We ran DFT-HSE06 on interstitial H in amorphous InGaZnO4 of low density (5.53 g/cm³) (remark: a learned potential made the glass; not checked against measurements; in r2SCAN it would probably ionise first at some sites) and found that its σ(Ea,min) over sites for a single metal-to-metal H hop, q = -1 is 0.44 eV.